First-principles data

TaLi₅O₅ (C2/c, no. 15), calculated at 300 K | DFT-r2SCAN | lattice thermal conductivity: 3.4 W/mK | isotope-pure lattice thermal conductivity (LTC): 3.5 W/mK | κph with boundary scattering for 100 nm grains: 2.7 W/mK | lattice thermal diffusivity: 1.2 mm²/s | heat capacity at constant volume (Cv): 2.95 MJ/(m³ K) | heat-capacity-weighted mean anharmonic linewidth relative to frequency (%): 4.8
MgZnPdO4 (Imma), at 600 K | DFT-r2SCAN | phononic part of the thermal conductivity for heat flow along the crystallographic a axis: 10 W/mK | κ_lat (b axis): 14 W/mK | c-axis phonon thermal conductivity kph: 11 W/mK
InSbS₄ (P2/m, no. 10), calculated at 300 K | r2SCAN+rVV10 | phononic part of the thermal conductivity for heat flow along the crystallographic a axis: 10 W/mK | κ_lat (b axis): 12 W/mK | c-axis phonon thermal conductivity kph: 1.9 W/mK
HgCsAsS₃ (P2₁/c, no. 14), calculated at 300 K | r2SCAN+rVV10 | lattice thermal conductivity: 0.45 W/mK | isotope-pure lattice thermal conductivity (LTC): 0.45 W/mK | κph with boundary scattering for 100 nm grains: 0.38 W/mK | lattice thermal diffusivity: 0.34 mm²/s | heat capacity at constant volume (Cv): 1.32 MJ/(m³ K) | heat-capacity-weighted mean anharmonic linewidth relative to frequency (%): 5.3